Compound  Space group  Method  Result
CePd5Al2  I4/mmm  r²SCAN  resistivity times mean free path along worst axis 33.5 ×10⁻¹⁶ Ω m²; spin polarisation of current -26 %
Pb2CrF7  P2_1/c  r2SCAN+U  energy of formation -2.79 eV/atom